{"compound": "Zr3NiPt2ZnIn2", "space_group": "Amm2", "method": "r2SCAN", "minimum Ni–Zn interatomic distance [Å]": 2.47, "minimum Ni–In interatomic distance [Å]": 2.61, "minimum Pt–Zn interatomic distance [Å]": 2.73, "minimum Zr–Ni interatomic distance [Å]": 2.78, "minimum Zr–Pt interatomic distance [Å]": 2.78}
{"compound": "Pd2Au3Sn8", "space_group": "P2/m", "method": "r2SCAN", "minimum Pd–Sn interatomic distance [Å]": 2.68, "minimum Au–Sn interatomic distance [Å]": 2.74}
{"compound": "Ba4Sr5Ir intermetallic", "space_group": "I4/mmm", "method": "r2SCAN", "minimum Sr–Ir interatomic distance [Å]": 2.92, "minimum Ba–Sr interatomic distance [Å]": 4.38}
{"compound": "La2Rh3GaGe4", "space_group": "P-4m2", "method": "r2SCAN", "minimum Rh–Ge interatomic distance [Å]": 2.45, "minimum Ga–Ge interatomic distance [Å]": 2.59, "minimum La–Ge interatomic distance [Å]": 3.27}